First-principles data

- orthorhombic MnNiSi: r²SCAN calculated density 6.55 g/cc, decomposition energy (negative if stable) -73 meV per atom, cohesion energy 4.71 eV/atom, DOS at the Fermi level 0.24 per eV per atom
- Ce₂Mn₂Zn₆Al₉ (R3̄m, No. 166): the learned potential PET-OMATPES, at its own relaxed structure and not DFT's equilibrium volume predicted by a machine-learned interatomic potential 16.85 A^3/atom, formation energy from a machine learning potential at its own optimized geometries -0.293 eV/atom, ML-potential decomposition energy (negative if stable, all structures relaxed with the same potential) 62 meV per atom
- PdNb₂S₆ (C2/m, No. 12): r2SCAN+rVV10 cell volume per atom 19.4 A^3/atom
- ThFeP₂ (Cccm, No. 66), NSP calculation: r²SCAN calculated band gap 0.00 eV
- La₂CuPtO₆ (P2₁/m, No. 11): r²SCAN calculated density 8.36 g/cc, decomposition energy (negative if stable) -11 meV per atom, cohesion energy 5.72 eV/atom
- NaGeCl₃ (Pnma, No. 62): r2SCAN+rVV10 calculated density 2.74 g/cc, decomposition energy (negative if stable) -7 meV per atom, cohesion energy 3.27 eV/atom
- Mn₂NiZnAs₂ (C2, No. 5): r²SCAN magnetic moment 0.00 Bohr magnetons per atom
- ZrTi5Al3 (P-6m2): GGA-PBEsol calculated density 4.53 g/cc, DOS at the Fermi level 1.09 per eV per atom
- Na₃PaF₈ (I4/mmm, No. 139): r²SCAN calculated density 4.72 g/cc, decomposition energy (negative if stable) -46 meV per atom, cohesion energy 5.00 eV/atom
- Cs₄MgP₂ (R3̄m, No. 166): HSE calculated minimum direct band gap 1.50 eV
- CrWO3F3 (R3): r2SCAN+U cell volume per atom 13.0 A^3/atom
- Pb₃Bi (Pm3̄m, No. 221): r²SCAN calculated density 10.88 g/cc, decomposition energy (negative if stable) 30 meV per atom, DOS at the Fermi level 0.54 per eV per atom
- ThNi4P2 (P42/mnm): r²SCAN (remark: the magnetic order is undecided) maximum on-site magnetic moment 0.20 μB, magnetization 0.10 T, abs((N_↑ − N_↓)/(N_↑ + N_↓)) at E_F 24 %, energy by which FM order is favored over the best competing order 3 meV per magnetic atom
- Na2MoO4 (Fddd): r²SCAN elastic shear modulus 14.9 GPa, Young's modulus of elasticity 39 GPa
- LiFe3Cr2O8 (Imm2): r2SCAN+U calculated band gap 1.75 eV
- Zr₅ZnGe₃ (P6₃/mcm, No. 193): r²SCAN magnetic moment 0.00 Bohr magnetons per atom
- Li₂VBr₂Cl₂ (Cmmm, No. 65): r²SCAN heat of formation -1.73 eV/atom
- Sm₃Hg₅ (Cmcm, No. 63): GGA-PBEsol (remark: 4f moments left out) magnetic moment 0.00 Bohr magnetons per atom
- Sr2ScOsO6 (I4/m): HSE calculated minimum direct band gap 2.19 eV
- Li₂AuAs (Cmcm, No. 63): HSEsol magnetic moment 0.00 Bohr magnetons per atom
- Mg₃GeS₄ (Cmmm, No. 65): r2SCAN+rVV10 heat of formation -1.28 eV/atom
- Ac₂O₂S (I4/mmm, No. 139): GW (G0W0 from r2SCAN) calculated band gap 4.46 eV
- BeHCl (Cmc2₁, No. 36): HSE calculated minimum direct band gap 7.04 eV
- ZnCoCr₄S₈ (F4̄3m, No. 216): r²SCAN magnetic moment 0.64 Bohr magnetons per atom
- ScNiInAl₄ (P4/mmm, No. 123): r²SCAN magnetic moment 0.00 Bohr magnetons per atom
- ordered Rb₀.₄Na₀.₆N₃ (P1̄, No. 2): r²SCAN cell volume per atom 16.6 A^3/atom
- niningerite (MgS): r²SCAN optical dielectric constant calculated with r2SCAN 4.90 [measured: electronic permittivity 5.11 (rock-salt)]
- CsNO₂ (Amm2, No. 38): r2SCAN+rVV10 elastic shear modulus 7 GPa, Young's modulus of elasticity 18 GPa
- CaFe₂PN₄ (I4̄2m, No. 121): r²SCAN calculated density 4.54 g/cc, cohesion energy 4.88 eV/atom, DOS at the Fermi level 0.24 per eV per atom
- NaLi₂Zn₃P₃ (R3m, No. 160): r²SCAN calculated band gap 1.63 eV
- Sc2PtC (P63/mmc): HSE calculated band gap 0.35 eV
- LaNi₄Si (Cmmm, No. 65): r²SCAN calculated density 7.87 g/cc, decomposition energy (negative if stable) -15 meV per atom, cohesion energy 5.04 eV/atom, DOS at the Fermi level 0.64 per eV per atom